First-principles data

| Compound | Symmetry | System | Method | Result |
|---|---|---|---|---|
| scandium tungsten boride ScWB4 | Pbam, No. 55 | temperature: 600, bands: hse06, doping: 20 | Boltzmann transport at a constant relaxation time (r²SCAN's bands fitted to HSE06's, with spin-orbit coupling) | Seebeck coefficient at 600 K and an electron concentration of 10²⁰ cm⁻³ in the constant relaxation time approximation -265 μV K⁻¹; electron m*_cond at n = 10²⁰ cm⁻³ and 600 K 0.51 m₀; n-type Nv*K* at 600 K and a carrier density of 10²⁰ cm⁻³ 6.9; (S²σ)_max for electron doping (CRTA, τ = 10 fs, T = 600 K) 52.4 μW/(cm K²); doping-optimised n-type power factor along the most favourable axis at 600 K for a 10 fs scattering time 70.2 μW/(cm K²); n-type power factor anisotropy at 600 K (best-axis peak over worst-axis value at the same doping) 2.4 |
| tungsten telluride WTe2 | Pnma, No. 62 | - | Boltzmann transport at a constant relaxation time (r²SCAN's bands fitted to HSE06's, with spin-orbit coupling) | Seebeck coefficient at 600 K and an electron concentration of 10²⁰ cm⁻³ in the constant relaxation time approximation -110 μV K⁻¹; transport effective mass of holes for p = 10²⁰ cm⁻³ at 600 K 0.69 m₀; Seebeck coefficient at 600 K and a hole concentration of 10²⁰ cm⁻³ in the constant relaxation time approximation 60 μV K⁻¹; n-type power factor anisotropy at 600 K (best-axis peak over worst-axis value at the same doping) 90.8; p-type power factor anisotropy at 600 K (best-axis peak over worst-axis value at the same doping) 30.4; n-type Nv*K* at 600 K and a carrier density of 10²⁰ cm⁻³ 2.8 |